| compound | case | theory | remark | result |
|---|---|---|---|---|
| the aqueous oxidation of the Ge-Ge bond of Ge(OGeH3)3-GeH3 (a cluster model of germanium under its native oxide) by H2O2 | 3 further explicit waters, etchant at 1 mol/L, multistep oxidation | ωB97M-V/SMD//B3LYP-D4 | this method missed its lab check | Gibbs energy of the reactant complex relative to the separated reactants (25 °C) 16.8 kJ/mol; Gibbs energy of the intermediate relative to the separated reactants (adduct, 25 °C) 86.0 kJ/mol; Gibbs energy of the second transition state relative to the separated reactants (Ge-O forms, Ge-Ge breaks, O-O breaks and H transfer, 25 °C) 121.9 kJ/mol; Gibbs energy of the product complex relative to the separated reactants (25 °C) -353.6 kJ/mol |
| aqueous-phase silicon–oxygen bond scission by HF₂⁻ in silicon oxynitride modeled as the Si(OH)₃-OSi(NH₂)₃ cluster | associative attack at 1 molar etchant, with 3 more water molecules included explicitly | r²SCAN-D4/SMD//B3LYP-D4 | this method missed its lab check | Gibbs energy of the reactant complex relative to the separated reactants (25 °C) -22.9 kJ/mol; Gibbs energy of the first transition state relative to the separated reactants (Si-F forms, 25 °C) 23.9 kJ/mol; Gibbs energy of the intermediate relative to the separated reactants (adduct, 25 °C) 5.9 kJ/mol; Gibbs energy of the second transition state relative to the separated reactants (Si-O breaks, 25 °C) 21.1 kJ/mol; Gibbs energy of the product complex relative to the separated reactants (25 °C) -8.0 kJ/mol |
| water-induced Al–N bond scission in aqueous Al(NH₂)₂(NH₃)-NHAl(NH₂)₂(NH₃) (a molecular model of AlN) | 3 extra explicit H2O, pure water, hydrolysis reaction | r²SCAN-D4/SMD//B3LYP-D4 | this method missed its lab check; includes the metal's uptake of water; the metal may hold too few waters; forms with a further bridge, which can be much lower, were left out | Gibbs energy of the reactant complex relative to the separated reactants (25 °C) -210.1 kJ/mol; Gibbs energy of the transition state relative to the separated reactants (Al-N breaks, 25 °C) -176.6 kJ/mol; Gibbs energy of the product complex relative to the separated reactants (25 °C) -227.3 kJ/mol |
| HCl-mediated Al–N bond scission in the AlN model cluster Al(OH)₂(H₂O)-NH₂ in water | pathway with the new ligand coordinating to the metal first, 3 additional explicit waters, preformed etchant complex at 1 mol/L | LC-ωPBE-D3(BJ)/SMD//B3LYP-D4 | this method missed its lab check; includes the metal's uptake of water; the metal may hold too few waters | Gibbs energy of the reactant complex relative to the separated reactants (25 °C) -20.4 kJ/mol; Gibbs energy of the first transition state relative to the separated reactants (Al-Cl forms and H transfer, 25 °C) 3.4 kJ/mol; Gibbs energy of the intermediate relative to the separated reactants (with the bond whole and a new group other than water on the metal, 25 °C) -12.9 kJ/mol; Gibbs energy of the second transition state relative to the separated reactants (Al-N breaks, 25 °C) 22.6 kJ/mol; Gibbs energy of the product complex relative to the separated reactants (25 °C) -30.7 kJ/mol |
| aqueous cleavage of the Sn-O bond of Sn(CH3)(OH)2-OSn(OH)2CH3 (a cluster model of a tin-oxo resist) by oxalic acid | 3 additional explicit water molecules, 1 M etchant, pathway in which the metal first binds the incoming group | ωB97M-V/C-PCM//B3LYP-D4 | this method missed its lab check; includes the metal's uptake of water; the metal may hold too few waters; forms with a further bridge, which can be much lower, were left out | Gibbs energy of the reactant complex relative to the separated reactants (25 °C) -32.0 kJ/mol; Gibbs energy of the first transition state relative to the separated reactants (Sn-O forms, 25 °C) -8.2 kJ/mol; Gibbs energy of the first intermediate relative to the separated reactants (with the bond whole and a new group other than water on the metal, 25 °C) -45.8 kJ/mol; Gibbs energy of the second intermediate relative to the separated reactants (with the bond whole and a new group other than water on the metal, 25 °C) -93.5 kJ/mol; Gibbs energy of the third transition state relative to the separated reactants (Sn-O breaks, 25 °C) -57.6 kJ/mol; Gibbs energy of the product complex relative to the separated reactants (25 °C) -76.9 kJ/mol |
| the aqueous cleavage of the Hf-O bond of Hf(OH)3-OHf(OH)3 (a cluster model of HfO2) by F⁻ | 2 further explicit waters, etchant at 1 mol/L, a path on which the metal first binds the new group | ωB97M-V/SMD//B3LYP-D4 | this method missed its lab check; includes the metal's uptake of water; the metal may hold too few waters; forms with a further bridge, which can be much lower, were left out | Gibbs energy of the reactant complex relative to the separated reactants (25 °C) -48.5 kJ/mol; Gibbs energy of the first transition state relative to the separated reactants (Hf-F forms, 25 °C) -31.9 kJ/mol; Gibbs energy of the first intermediate relative to the separated reactants (with the bond whole and a new group other than water on the metal, 25 °C) -109.1 kJ/mol; Gibbs energy of the second transition state relative to the separated reactants (H transfer, 25 °C) -55.5 kJ/mol; Gibbs energy of the second intermediate relative to the separated reactants (with the bond whole and a new group other than water on the metal, 25 °C) -113.8 kJ/mol; Gibbs energy of the third transition state relative to the separated reactants (Hf-O breaks and H transfer, 25 °C) -57.5 kJ/mol |
| water-induced Si–O bond scission in aqueous Si(OSiH₃)F₂-OSiH₃ (a molecular model of SiO₂) | model with 4 extra explicit waters, reacting associatively in pure water | LC-ωPBE-D3(BJ)/SMD//B3LYP-D4 | this method missed its lab check | Gibbs energy of the reactant complex relative to the separated reactants (25 °C) 30.0 kJ/mol; Gibbs energy of the first transition state relative to the separated reactants (Si-O forms, 25 °C) 49.1 kJ/mol; Gibbs energy of the first intermediate relative to the separated reactants (adduct, 25 °C) 31.4 kJ/mol; Gibbs energy of the second transition state relative to the separated reactants (H transfer, 25 °C) 33.6 kJ/mol; Gibbs energy of the second intermediate relative to the separated reactants (adduct, 25 °C) 29.1 kJ/mol; Gibbs energy of the third transition state relative to the separated reactants (2 H transfers, 25 °C) 44.0 kJ/mol |
| HF-mediated Ta–O bond scission in the Ta₂O₅ model cluster TaO(OH)₂-OTaO(OH)₂ in water | 3 additional explicit water molecules, 1 M etchant, pathway in which the metal first binds the incoming group | LC-ωPBE-D3(BJ)/SMD//B3LYP-D4 | this method missed its lab check; includes the metal's uptake of water; the metal may hold too few waters; forms with a further bridge, which can be much lower, were left out | Gibbs energy of the reactant complex relative to the separated reactants (25 °C) -77.4 kJ/mol; Gibbs energy of the first transition state relative to the separated reactants (Ta-F forms, 25 °C) -53.5 kJ/mol; Gibbs energy of the second transition state relative to the separated reactants (H transfer, 25 °C) -60.7 kJ/mol; Gibbs energy of the third transition state relative to the separated reactants (Ta-O breaks and H transfer, 25 °C) -70.2 kJ/mol |
| water-induced Ge–Si bond scission in aqueous GeH₂F-SiH₃ (a molecular model of SiGe) | pure water, 3 explicit water molecules added, direct reaction, no adduct formed | ωB97M-V/C-PCM//B3LYP-D4 | this method missed its lab check | Gibbs energy of the reactant complex relative to the separated reactants (25 °C) 16.4 kJ/mol; Gibbs energy of the transition state relative to the separated reactants (Ge-O forms, Ge-Si breaks and 3 H transfers, 25 °C) 178.7 kJ/mol; Gibbs energy of the product complex relative to the separated reactants (25 °C) 0.5 kJ/mol |
| aqueous oxidation of the Ge-Si bond in GeH₃-SiH₃, a cluster model of SiGe, by peracetic acid with HF | 3 extra explicit H2O, preassociated etchant at 1 mol/L, concerted oxidation | LC-ωPBE-D3(BJ)/SMD//B3LYP-D4 | this method missed its lab check | Gibbs energy of the reactant complex relative to the separated reactants (25 °C) 25.2 kJ/mol; Gibbs energy of the transition state relative to the separated reactants (Ge-O forms, Si-O forms, Ge-Si breaks, O-O breaks and H transfer, 25 °C) 138.0 kJ/mol; Gibbs energy of the product complex relative to the separated reactants (25 °C) -412.5 kJ/mol |
| Si–Si bond scission by NH₂O⁻ in water for the silicon model cluster Si(SiH₃)₃–SiH₃ | associative attack at 1 molar etchant, with 3 more water molecules included explicitly | PBE0-D3(BJ)/SMD//B3LYP-D4 | this method missed its lab check | Gibbs energy of the reactant complex relative to the separated reactants (25 °C) 31.7 kJ/mol; Gibbs energy of the first transition state relative to the separated reactants (Si-O forms, 25 °C) 39.7 kJ/mol; Gibbs energy of the first intermediate relative to the separated reactants (adduct, 25 °C) 25.0 kJ/mol; Gibbs energy of the second transition state relative to the separated reactants (Si-Si breaks, 25 °C) 94.0 kJ/mol; Gibbs energy of the second intermediate relative to the separated reactants (with the bond broken and a new group on the center, 25 °C) 72.6 kJ/mol; Gibbs energy of the third transition state relative to the separated reactants (H transfer, 25 °C) 99.2 kJ/mol |
| the aqueous cleavage of the Si-O bond of Si(OSiH3)(OH)2-OH (a cluster model of SiO2) by H2F3⁻ | 3 further explicit waters, etchant at 1 mol/L, associative path | r²SCAN-D4/SMD//B3LYP-D4 | this method missed its lab check | Gibbs energy of the reactant complex relative to the separated reactants (25 °C) -4.2 kJ/mol; Gibbs energy of the first transition state relative to the separated reactants (Si-F forms and H transfer, 25 °C) 44.8 kJ/mol; Gibbs energy of the first intermediate relative to the separated reactants (adduct, 25 °C) 16.4 kJ/mol; Gibbs energy of the second intermediate relative to the separated reactants (adduct, 25 °C) 13.2 kJ/mol; Gibbs energy of the second transition state relative to the separated reactants (Si-O breaks, 25 °C) 16.6 kJ/mol; Gibbs energy of the product complex relative to the separated reactants (25 °C) -9.8 kJ/mol |
| aqueous cleavage of the Si-Ge bond of Si(OH)2-Ge on an edge of a ten-atom cage cut from silicon and capped with H, as on a (100) face, with Si elsewhere (a cluster model of SiGe) by HF2⁻ | associative attack at 1 molar etchant, with 3 more water molecules included explicitly | ωB97M-V/SMD//B3LYP-D4 | this method missed its lab check | Gibbs energy of the reactant complex relative to the separated reactants (25 °C) 13.5 kJ/mol; Gibbs energy of the first transition state relative to the separated reactants (Si-F forms, 25 °C) 39.1 kJ/mol; Gibbs energy of the first intermediate relative to the separated reactants (adduct, 25 °C) 18.3 kJ/mol; Gibbs energy of the second transition state relative to the separated reactants (Si-Ge breaks, 25 °C) 20.2 kJ/mol; Gibbs energy of the second intermediate relative to the separated reactants (with the bond broken and a new group on the center, 25 °C) 2.2 kJ/mol; Gibbs energy of the third transition state relative to the separated reactants (H transfer, 25 °C) 21.8 kJ/mol |
| the aqueous cleavage of the Ga-N bond of Ga(OH)F(H2O)-NHGa(OH)2(H2O) (a cluster model of GaN) by water | 3 further explicit waters, in pure water, hydrolysis | LC-ωPBE-D3(BJ)/SMD//B3LYP-D4 | this method missed its lab check; includes the metal's uptake of water; the metal may hold too few waters; forms with a further bridge, which can be much lower, were left out | Gibbs energy of the reactant complex relative to the separated reactants (25 °C) -4.7 kJ/mol; Gibbs energy of the transition state relative to the separated reactants (Ga-N breaks, 25 °C) 56.1 kJ/mol; Gibbs energy of the product complex relative to the separated reactants (25 °C) -16.8 kJ/mol |
| aqueous-phase hydrolysis of the Mo-O linkage by H₃O⁺ in the MoO₂(OH)-OMoO₂OH cluster representing MoO₃ | 1 extra explicit H2O, 1 M etchant, hydrolysis | r²SCAN-D4/SMD//B3LYP-D4 | this method missed its lab check; includes the metal's uptake of water; the metal may hold too few waters; with so few waters the separated reactants lie too high, so the etchant seems too reactive; forms with a further bridge, which can be much lower, were left out | Gibbs energy of the reactant complex relative to the separated reactants (25 °C) 20.9 kJ/mol; Gibbs energy of the product complex relative to the separated reactants (25 °C) 52.8 kJ/mol |
| GeH(GeH₃)(OH)-GeH₃ germanium cluster model with its Ge-Ge bond oxidized by H₂O₂ and HCl in aqueous solution | 1 mol dm⁻³ preassociated etchant, 3 further water molecules treated explicitly, oxidation in more than one elementary step | ωB97M-V/SMD//B3LYP-D4 | this method missed its lab check | Gibbs energy of the reactant complex relative to the separated reactants (25 °C) 2.4 kJ/mol; Gibbs energy of the first intermediate relative to the separated reactants (adduct, 25 °C) 5.4 kJ/mol; Gibbs energy of the second intermediate relative to the separated reactants (adduct, 25 °C) 28.8 kJ/mol; Gibbs energy of the third transition state relative to the separated reactants (2 Ge-O bonds form, Ge-Ge breaks, O-O breaks and H transfer, 25 °C) 118.2 kJ/mol; Gibbs energy of the product complex relative to the separated reactants (25 °C) -366.5 kJ/mol |
| aqueous cleavage of the Si-Ge bond of SiH2-Ge on an edge of a ten-atom cage cut from silicon and capped with H, as on a (100) face, with Si elsewhere (a cluster model of SiGe) by F⁻ | associative attack at 1 molar etchant, with 3 more water molecules included explicitly | ωB97M-V/SMD//B3LYP-D4 | this method missed its lab check | Gibbs energy of the reactant complex relative to the separated reactants (25 °C) 30.4 kJ/mol; Gibbs energy of the first transition state relative to the separated reactants (Si-F forms, 25 °C) 52.7 kJ/mol; Gibbs energy of the first intermediate relative to the separated reactants (adduct, 25 °C) 38.6 kJ/mol; Gibbs energy of the second intermediate relative to the separated reactants (with the bond broken and a new group on the center, 25 °C) 43.3 kJ/mol; Gibbs energy of the third transition state relative to the separated reactants (Si-O forms and H transfer, 25 °C) 85.3 kJ/mol; Gibbs energy of the product complex relative to the separated reactants (25 °C) -3.2 kJ/mol |
| aqueous-phase Al–N bond scission by HF + H₃O⁺ in the AlN model cluster AlCl₂(H₂O)-NHAl(OH)₂(H₂O) | pathway with the new ligand coordinating to the metal first, 3 additional explicit waters, preformed etchant complex at 1 mol/L | LC-ωPBE-D3(BJ)/SMD//B3LYP-D4 | this method missed its lab check; includes the metal's uptake of water; the metal may hold too few waters; forms with a further bridge, which can be much lower, were left out | Gibbs energy of the reactant complex relative to the separated reactants (25 °C) -60.7 kJ/mol; Gibbs energy of the first transition state relative to the separated reactants (Al-F forms, 25 °C) -38.7 kJ/mol; Gibbs energy of the intermediate relative to the separated reactants (with the bond whole and a new group other than water on the metal, 25 °C) -80.8 kJ/mol; Gibbs energy of the second transition state relative to the separated reactants (Al-N breaks, 25 °C) -19.5 kJ/mol; Gibbs energy of the product complex relative to the separated reactants (25 °C) -128.7 kJ/mol |
| the aqueous oxidation of the Si-Si bond of Si(SiH3)(OH)2-SiH3 (a cluster model of silicon) by HOCl | 3 further explicit waters, etchant at 1 mol/L, one-step oxidation | PBE0-D3(BJ)/SMD//B3LYP-D4 | this method missed its lab check | Gibbs energy of the reactant complex relative to the separated reactants (25 °C) 17.6 kJ/mol; Gibbs energy of the transition state relative to the separated reactants (2 Si-O bonds form, Si-Si breaks, O-Cl breaks and 2 H transfers, 25 °C) 67.3 kJ/mol; Gibbs energy of the product complex relative to the separated reactants (25 °C) -449.1 kJ/mol |
| aqueous cleavage of the Si-Si bond of Si(OH)3-SiH2PH2 (a cluster model of phosphorus-doped silicon) by water | model with 3 extra explicit waters, reacting associatively in pure water | LC-ωPBE-D3(BJ)/SMD//B3LYP-D4 | this method missed its lab check | Gibbs energy of the reactant complex relative to the separated reactants (25 °C) 12.7 kJ/mol; Gibbs energy of the first intermediate relative to the separated reactants (adduct, 25 °C) 55.8 kJ/mol; Gibbs energy of the second transition state relative to the separated reactants (Si-Si breaks and H transfer, 25 °C) 110.0 kJ/mol; Gibbs energy of the second intermediate relative to the separated reactants (with the bond broken and a new group on the center, 25 °C) 82.8 kJ/mol; Gibbs energy of the product complex relative to the separated reactants (25 °C) -84.9 kJ/mol |
| the aqueous cleavage of the Si-Si bond of SiF3-SiH2CH3 (a cluster model of carbon-doped silicon) by HF | 3 further explicit waters, etchant at 1 mol/L, associative path | PBE0-D3(BJ)/SMD//B3LYP-D4 | this method missed its lab check | Gibbs energy of the reactant complex relative to the separated reactants (25 °C) 32.5 kJ/mol; Gibbs energy of the first transition state relative to the separated reactants (Si-F forms and H transfer, 25 °C) 29.2 kJ/mol; Gibbs energy of the intermediate relative to the separated reactants (adduct, 25 °C) 18.6 kJ/mol; Gibbs energy of the second transition state relative to the separated reactants (Si-Si breaks and 2 H transfers, 25 °C) 122.9 kJ/mol; Gibbs energy of the product complex relative to the separated reactants (25 °C) -85.0 kJ/mol |
| water-induced In–O bond scission in aqueous InF₂(H₂O)-OIn(OH)₂(H₂O) (a molecular model of In₂O₃) | 3 extra explicit H2O, pure water, hydrolysis reaction | LC-ωPBE-D3(BJ)/SMD//B3LYP-D4 | this method missed its lab check; includes the metal's uptake of water; the metal may hold too few waters; forms with a further bridge, which can be much lower, were left out | Gibbs energy of the reactant complex relative to the separated reactants (25 °C) -65.7 kJ/mol; Gibbs energy of the transition state relative to the separated reactants (In-O breaks, 25 °C) -23.9 kJ/mol; Gibbs energy of the product complex relative to the separated reactants (25 °C) -38.6 kJ/mol |
| H₃PO₄-assisted hydrolysis of the Si-H bond in Si(GeH₃)₃-H, a SiGe cluster model, in water | explicit solvation by 3 extra waters, 1 molar etchant, direct channel, not via an adduct | r²SCAN-D4/SMD//B3LYP-D4 | this method missed its lab check | Gibbs energy of the reactant complex relative to the separated reactants (25 °C) 31.4 kJ/mol; Gibbs energy of the transition state relative to the separated reactants (Si-O forms, Si-H breaks and 4 H transfers, 25 °C) 132.2 kJ/mol; Gibbs energy of the product complex relative to the separated reactants (25 °C) -10.6 kJ/mol |
| breaking of the Si-Ge bond in a cluster model of SiGe, Si(GeH₃)(OH)₂-GeH₃, on reaction with HF₂⁻ in the aqueous phase | associative attack at 1 molar etchant, with 4 more water molecules included explicitly | PBE0-D3(BJ)/SMD//B3LYP-D4 | this method missed its lab check | Gibbs energy of the reactant complex relative to the separated reactants (25 °C) 6.1 kJ/mol; Gibbs energy of the first transition state relative to the separated reactants (Si-F forms, 25 °C) 46.8 kJ/mol; Gibbs energy of the first intermediate relative to the separated reactants (adduct, 25 °C) 29.9 kJ/mol; Gibbs energy of the second transition state relative to the separated reactants (Si-Ge breaks, 25 °C) 34.1 kJ/mol; Gibbs energy of the second intermediate relative to the separated reactants (with the bond broken and a new group on the center, 25 °C) 13.7 kJ/mol; Gibbs energy of the third transition state relative to the separated reactants (2 H transfers, 25 °C) 15.4 kJ/mol |
| Si–Si bond scission by NH₂O⁻ in water for the silicon model cluster SiH₂(OH)–SiH₃ | associative attack at 1 molar etchant, with 3 more water molecules included explicitly | PBE0-D3(BJ)/SMD//B3LYP-D4 | this method missed its lab check | Gibbs energy of the reactant complex relative to the separated reactants (25 °C) -19.0 kJ/mol; Gibbs energy of the first transition state relative to the separated reactants (Si-O forms, 25 °C) 12.7 kJ/mol; Gibbs energy of the first intermediate relative to the separated reactants (adduct, 25 °C) -8.6 kJ/mol; Gibbs energy of the second transition state relative to the separated reactants (Si-Si breaks, 25 °C) 20.8 kJ/mol; Gibbs energy of the second intermediate relative to the separated reactants (with the bond broken and a new group on the center, 25 °C) -4.2 kJ/mol; Gibbs energy of the third transition state relative to the separated reactants (H transfer, 25 °C) -1.1 kJ/mol |
| aqueous oxidation of the Si-Si bond of SiF3-SiH2BH3⁻ (a cluster model of boron-doped silicon) by HO2⁻ | with 3 extra water molecules treated explicitly, 1 mol L⁻¹ etchant, oxidation via a multistep mechanism | LC-ωPBE-D3(BJ)/SMD//B3LYP-D4 | this method missed its lab check; continuum solvation is poor at so high a charge | Gibbs energy of the reactant complex relative to the separated reactants (25 °C) 25.2 kJ/mol; Gibbs energy of the intermediate relative to the separated reactants (adduct, 25 °C) -10.3 kJ/mol; Gibbs energy of the second transition state relative to the separated reactants (Si-O forms, Si-Si breaks, O-O breaks and H transfer, 25 °C) 46.8 kJ/mol; Gibbs energy of the product complex relative to the separated reactants (25 °C) -565.9 kJ/mol |
| the aqueous cleavage of the Ge-H bond of GeH(GeH3)2-H (a cluster model of germanium) by NH2O⁻ | 3 further explicit waters, etchant at 1 mol/L, associative path | PBE0-D3(BJ)/SMD//B3LYP-D4 | this method missed its lab check | Gibbs energy of the reactant complex relative to the separated reactants (25 °C) 20.1 kJ/mol; Gibbs energy of the intermediate relative to the separated reactants (adduct, 25 °C) 67.8 kJ/mol; Gibbs energy of the second transition state relative to the separated reactants (Ge-H breaks and 2 H transfers, 25 °C) 117.6 kJ/mol; Gibbs energy of the product complex relative to the separated reactants (25 °C) 38.6 kJ/mol |
| aqueous-phase hydrolysis of the Sc-N linkage by H₃O⁺ in the Sc(OH)F(H₂O)-NHSc(OH)₂(H₂O) cluster representing ScN | 3 more waters included explicitly, 1 mol dm⁻³ etchant, proceeds by hydrolysis | LC-ωPBE-D3(BJ)/SMD//B3LYP-D4 | this method missed its lab check; includes the metal's uptake of water; the metal may hold too few waters; forms with a further bridge, which can be much lower, were left out | Gibbs energy of the reactant complex relative to the separated reactants (25 °C) -119.1 kJ/mol; Gibbs energy of the transition state relative to the separated reactants (Sc-N breaks and H transfer, 25 °C) -64.0 kJ/mol; Gibbs energy of the product complex relative to the separated reactants (25 °C) -175.3 kJ/mol |
| the aqueous cleavage of the Si-O bond of SiF3-OAl(OH)2(H2O) (a cluster model of a silicate of Al) by F⁻ | 3 further explicit waters, etchant at 1 mol/L, associative path | ωB97M-V/SMD//B3LYP-D4 | this method missed its lab check; includes the metal's uptake of water; the metal may hold too few waters; forms with a further bridge, which can be much lower, were left out | Gibbs energy of the reactant complex relative to the separated reactants (25 °C) -13.5 kJ/mol; Gibbs energy of the first transition state relative to the separated reactants (Si-F forms, 25 °C) -1.1 kJ/mol; Gibbs energy of the first intermediate relative to the separated reactants (adduct, 25 °C) -29.1 kJ/mol; Gibbs energy of the second transition state relative to the separated reactants (H transfer, 25 °C) -13.6 kJ/mol; Gibbs energy of the second intermediate relative to the separated reactants (adduct, 25 °C) -21.0 kJ/mol; Gibbs energy of the third transition state relative to the separated reactants (Si-O forms, 25 °C) -9.0 kJ/mol |
| breaking of the Si–O bond (Si(OH)₂-O in ring Si(OH)₂O(SiH₂O)₃, cluster model of SiO₂) by H₃PO₄ and H₃O⁺ in aqueous solution | 3 extra explicit H2O, [preassociated etchant] = 1 M, associative mechanism | r²SCAN-D4/SMD//B3LYP-D4 | this method missed its lab check | Gibbs energy of the reactant complex relative to the separated reactants (25 °C) 28.2 kJ/mol; Gibbs energy of the first transition state relative to the separated reactants (Si-O forms and H transfer, 25 °C) 67.1 kJ/mol; Gibbs energy of the first intermediate relative to the separated reactants (adduct, 25 °C) 51.7 kJ/mol; Gibbs energy of the second intermediate relative to the separated reactants (adduct, 25 °C) 59.7 kJ/mol; Gibbs energy of the third transition state relative to the separated reactants (Si-O breaks and 2 H transfers, 25 °C) 65.2 kJ/mol; Gibbs energy of the product complex relative to the separated reactants (25 °C) 34.7 kJ/mol |
| breaking of the Ge-Si bond in a cluster model of SiGe, Ge(SiH₃)(OH)₂-SiH₃, on reaction with OH⁻ in the aqueous phase | associative attack at 1 molar etchant, with 2 more water molecules included explicitly | LC-ωPBE-D3(BJ)/SMD//B3LYP-D4 | this method missed its lab check | Gibbs energy of the reactant complex relative to the separated reactants (25 °C) 8.6 kJ/mol; Gibbs energy of the first transition state relative to the separated reactants (Ge-O forms and H transfer, 25 °C) 19.8 kJ/mol; Gibbs energy of the first intermediate relative to the separated reactants (adduct, 25 °C) 23.3 kJ/mol; Gibbs energy of the second transition state relative to the separated reactants (Ge-Si breaks, 25 °C) 72.8 kJ/mol; Gibbs energy of the second intermediate relative to the separated reactants (with the bond broken and a new group on the center, 25 °C) 68.2 kJ/mol; Gibbs energy of the third transition state relative to the separated reactants (H transfer, 25 °C) 74.8 kJ/mol |
| Ge-Ge scission by HF₂⁻(aq) (Ge model cluster: GeH₂(GeH₃)-GeH₃) | explicit solvation by 2 extra waters, 1 molar etchant, direct channel, not via an adduct | LC-ωPBE-D3(BJ)/SMD//B3LYP-D4 | this method missed its lab check | Gibbs energy of the reactant complex relative to the separated reactants (25 °C) 28.9 kJ/mol; Gibbs energy of the transition state relative to the separated reactants (2 Ge-F bonds form, Ge-Ge breaks and H transfer, 25 °C) 163.4 kJ/mol; Gibbs energy of the product complex relative to the separated reactants (25 °C) 37.8 kJ/mol |